* cubic Si (Fd-3m), interstitial S at the perfect 60° dislocation, Burgers vector 1/2⟨110⟩, line along ⟨110⟩, glide plane (111), core structure: glide set, with a 5/7 ring and its core atoms paired along the line, one defect per 15.4 Å of line: DFT-r2SCAN (remark: this method missed its lab check; the clean dislocation would itself be charged) Eb to the dislocation (q = 0, Eb > 0 attractive) 2.73 eV
* cubic InP (F-43m), missing phosphorus atom in the phosphorus-terminated core of the 90° Shockley partial, Burgers vector 1/6⟨112⟩, line along ⟨110⟩, glide plane (111), core structure: glide set, with the double-period reconstruction, one defect per 16.7 Å of line: DFT-r2SCAN (remark: this method missed its lab check in Si; includes the potential of a charged line, which depends on the cell; a neighbour fills the vacancy at the core or in the bulk) defect–dislocation interaction energy, attraction counted as positive, Fermi energy 0.49 eV above the valence band edge 1.55 eV, defect–dislocation interaction energy, attraction counted as positive, Fermi energy 1.03 eV above the valence band edge 2.15 eV
* SiC (F-43m), N on Si's site at the Si core of the 30° Shockley partial, Burgers vector 1/6⟨112⟩, line along ⟨110⟩, glide plane (111), core structure: glide set, with its core atoms paired along the line, one defect per 12.3 Å of line: HSE06 on r2SCAN geometries (remark: the same calculation in r2SCAN missed its lab check in Si) Eb to the dislocation (q = +1, Eb > 0 attractive) 2.89 eV, Eb to the dislocation (q = 0, Eb > 0 attractive) 3.28 eV
* cubic GaAs (F-43m), S_As at the Ga core of the vacancy-type Frank partial, 1/3⟨111⟩ partial dislocation, line along ⟨110⟩, fault in the (111) plane, core configuration of lowest energy found, periodic images of the defect 16.0 Å apart along the line: HSE06 on r2SCAN geometries (remark: the same calculation in r2SCAN missed its lab check in Si; includes the potential of a charged line, which depends on the cell) Eb to the dislocation (q = +1, Eb > 0 attractive) 0.45 eV